DFT results

crystal & system & theory & remark & result \\
\hline
bare GaN(10-10) surface & reaction NH3(g) → NH2* + H* (dissociative adsorption; NH2 goes to the Ga atom and H to the N atom) at two top atoms that surface each other across a trough (bare Ga and bare N), periodic surface cell, 1.32 nm² & rev-vdW-DF2//r2SCAN+rVV10 & not checked against measurements & pre-reaction adsorption energy, negative when bound -1.51 eV; reaction energy from separated reactants to product -1.52 eV \\
Ge(100)-(2×1) with H-Ge-Ge-H surface dimers & reaction Ge-H* + MoO2Cl2 → Ge-Cl* + MoHO2Cl (ligand's swap with surface hydrogen), periodic surface cell, 1.28 nm² & HSE06-D3(BJ)//r2SCAN+rVV10 & not checked against measurements & pre-reaction adsorption energy, negative when bound -0.67 eV; energy of the separated products relative to the separated reactants 0.54 eV; product-complex energy relative to the separated reactants (products adsorbed, not yet desorbed) -0.13 eV; desorption energy of the gaseous product 0.67 eV \\
otherwise H-terminated Si(110) & reaction PCl3(g) → PCl2* + Cl* (dissociative adsorption) at two bonded surface atoms (bare Si and bare Si), periodic surface cell, 1.25 nm² & rev-vdW-DF2//r2SCAN+rVV10 & not checked against measurements & pre-reaction adsorption energy, negative when bound -0.53 eV; reaction energy from separated reactants to product -2.82 eV \\
hydroxylated α-cristobalite SiO2(101) with 4.9 single silanols per nm² & etch step (*NH)3SiF + H(g) → (*NH)2SiHF + *NH• (H• breaking the Si-N back bond, from the Si side; NH in place of three of the site's O neighbours), 1.63 nm^2 surface supercell & HSE06-D3(BJ)//r2SCAN+rVV10 with a ωB97M-V cluster correction & not checked against measurements & binding energy of the reactant on the surface before reaction (negative if bound) 0.01 eV \\
4H-SiC(000-1) with bilayer-height steps and H termination away from the reaction site & reaction GeH4(g) → GeH3* + H* (dissociative adsorption; GeH3 goes to the C atom and H to the Si atom) at an atom of a step's edge and the lower terrace's nearest (bare Si and bare C), periodic surface cell, 2.62 nm² & RPBE//r2SCAN+rVV10 & not checked against measurements & pre-reaction adsorption energy, negative when bound 0.12 eV; reaction energy from separated reactants to product -1.68 eV; reaction energy relative to the separated reactants, product at the best site found -2.89 eV \\
bare Al0.5Ga0.5N(10-10) surface & reaction NH3(g) → NH2* + H* (dissociative adsorption; NH2 goes to the Ga atom and H to the N atom) at two bonded surface atoms (bare Ga and bare N), periodic surface cell, 1.27 nm² & RPBE//r2SCAN+rVV10 & not checked against measurements; one random arrangement of the alloy; the adsorbed state is at another site & pre-reaction adsorption energy, negative when bound -1.38 eV \\
clean (010)-oriented α-MoO3 slab & ligand transfer O* + PCl3 → O-PCl2* + Cl*, which hands Cl to a top Mo atom (originally bonded to 6 O), 1.29 nm^2 surface supercell & HSE06-D3(BJ)//r2SCAN+rVV10 & not checked against measurements; an electron probably moves on adsorption; its electronic state is in doubt; the adsorbed molecule has all but reacted; the slab may be too thin; the surface has already gained unpaired spins & binding energy of the reactant on the surface before reaction (negative if bound) -1.29 eV \\
InF3(01-12) & ligand transfer F* + BCl3 → Cl* + BFCl2, which hands Cl to a top In atom (originally bonded to 6 F; already with 1 Cl in place of as many F), 1.17 nm² cell & RPBE//r2SCAN+rVV10 & not checked against measurements & binding energy of the reactant on the surface before reaction (negative if bound) -0.35 eV; ΔE (separated reactants → separated products) -0.36 eV; final-state energy before desorption, relative to the separated reactants -0.88 eV; product desorption energy 0.51 eV \\
uncovered monoclinic HfO2 (001) & etch step *HfF2 + HF(g) → *HfF2-F + H (on 1 O) (HF splitting its H-F bond; once the site has reacted with 2 HF), 1.06 nm^2 surface supercell & HSE06-D3(BJ)//r2SCAN+rVV10 & not checked against measurements; the surface is metastable, as it has a lower form & binding energy of the reactant on the surface before reaction (negative if bound) -0.46 eV \\
Si0.5Ge0.5(100)-(2×1), with one H on each dimer atom & etch step (*Ge)GeF3 + HF(g) → *GeH + GeF4(g) (HF breaking the last Ge-Ge back bond; once the site has reacted with 2 HF), 1.22 nm² cell & ωB97M-V//r2SCAN+rVV10 with a CCSD(T) cluster correction & not checked against measurements; one random arrangement of the alloy & binding energy of the reactant on the surface before reaction (negative if bound) -0.36 eV; ΔE (separated reactants → separated products) 0.32 eV; final-state energy before desorption, relative to the separated reactants 0.00 eV; product desorption energy 0.32 eV \\
SnF4(001) & ligand transfer F* + SiCl2(CH3)2 → Cl* + SiFCl(CH3)2, which hands Cl to a top Sn atom (originally bonded to 6 F), 1.65 nm² cell & ωB97M-V//r2SCAN+rVV10 & not checked against measurements & binding energy of the reactant on the surface before reaction (negative if bound) -0.35 eV; ΔE (separated reactants → separated products) -0.82 eV; final-state energy before desorption, relative to the separated reactants -1.29 eV; product desorption energy 0.47 eV \\
β-Si3N4(0001) slab capped with 6.0 NH2/nm² and 6.0 NH/nm² & etch step (*N)2(*NH)Si(OH) + H2O(g) → (*N)2Si(OH)2···*NH2 (H2O adding across the Si-N back bond (to *NH), with a neighbouring group of the surface as the proton's relay), supercell cross-section 1.50 nm² & HSE06-D3(BJ)//r2SCAN+rVV10 & not checked against measurements & initial-state adsorption energy E_ad (negative for binding) -0.53 eV; product energy relative to the separated reactants 1.08 eV \\
unpassivated Cu(111) surface & reaction SiH4 → SiH3* + H* (dissociative adsorption), periodic surface cell, 0.88 nm² & RPBE//r2SCAN+rVV10 & not checked against measurements & pre-reaction adsorption energy, negative when bound 0.44 eV; reaction energy from separated reactants to product -0.04 eV \\
hydroxylated (0001) surface of α-Al2O3 with a bridging OH density of 15.3 nm⁻² & reaction O-AlMe2* + O3 → O-AlMe(OOOMe)* (oxidant's insertion; following O-H* + AlMe3 → O-AlMe2* + CH4; the grafted Al is bonded to one O and one OH of the surface), periodic surface cell, 1.37 nm² & ωB97M-V//r2SCAN+rVV10 & not checked against measurements; its electronic state is in doubt; the surface has already gained unpaired spins & pre-reaction adsorption energy, negative when bound -1.40 eV \\
MgCl2(10-14) & ligand transfer Cl* + Al(CH3)3 → CH3* + AlCl(CH3)2, which hands CH3 to a top Mg atom (originally bonded to 5 Cl), 1.56 nm^2 surface supercell & rev-vdW-DF2//r2SCAN+rVV10 & not checked against measurements & binding energy of the reactant on the surface before reaction (negative if bound) -0.93 eV; ΔE (separated reactants → separated products) 0.85 eV \\
AlN(10-10) surface with every top-layer Al capped by one NH2 and every top-layer N capped by one H & reaction N-H* + SiH(NMe2)3 → N-SiH(NMe2)2* + HNMe2 (first ligand exchange), periodic surface cell, 0.93 nm² & RPBE//r2SCAN+rVV10 & not checked against measurements & pre-reaction adsorption energy, negative when bound 0.53 eV; reaction energy at the most stable site found, from separated reactants to separated products 0.28 eV \\